Computed values

Q: What does HSE06 give for tetragonal Ru3ZnSi2 (P4/mmm, No. 123)?
A: The calculated band gap is 0.00 eV.

Q: What does r2SCAN0 give for zinc blende AlP (-1.5% biaxial strain in the (111) plane)?
A: The calculated band gap is 3.03 eV.
When unstrained AlP (F-43m) is measured, the band gap is 2.45 eV (300 K, indirect).

Q: What does HSE06 give for orthorhombic Zn3Se2Te (Imm2, No. 44)?
A: The calculated band gap is 1.99 eV.

Task: estimate the HSE06 result for monoclinic SnPbF2Br2 (Pm, No. 6).
Answer: calculated band gap 3.08 eV

Task: estimate the PBEsol result for monoclinic Pd4Sn (P2/m, No. 10).
Answer: calculated band gap 0.00 eV

Task: estimate the PBEsol+DMFT result for cubic TiCoRhCu (F-43m, No. 216).
Answer: calculated band gap 0.00 eV

Q: What does evGW0@r2SCAN give for GaBP2 (P-4m2) (at 2 GPa)?
A: The calculated band gap is 1.38 eV.

Q: What does HISS+SOC give for trigonal ordered Cd0.25Zn0.75Te (P3m1, No. 156)?
A: The calculated band gap is 1.86 eV.

Task: estimate the DD-RSH-CAM result for monoclinic ordered WS1.5Se0.5 (Pm, No. 6).
Answer: calculated band gap 1.65 eV

Task: estimate the HSE06 result for MgCdSSe (P3m1) (-1.5% biaxial strain in the (0001) plane, other dimensions held).
Answer: calculated band gap 2.43 eV

Q: What does HSE06 give for trigonal RbPbIrH6 (P3m1, No. 156) (on the lattice of CsPbIrH6)?
A: The calculated band gap is 2.84 eV.

Task: estimate the B3LYP result for trigonal MgCd2Zn3Se6 (P3m1, No. 156) (on the lattice of MgCd2Zn3S6).
Answer: calculated band gap 2.39 eV

Task: estimate the HSE06 result for orthorhombic MgInAlO4 (Imma, No. 74).
Answer: calculated band gap 4.36 eV

Q: What does HSE06 give for monoclinic Sn2PbSiO8 (C2/m, No. 12) (on the lattice of Sn2GeSiO8)?
A: The calculated band gap is 3.19 eV.

Task: estimate the WC result for rhombohedral KScSe2 (R-3m, No. 166).
Answer: calculated band gap 1.32 eV

Q: What does HSE06 give for LiHgN (R3m)?
A: The calculated band gap is 0.00 eV.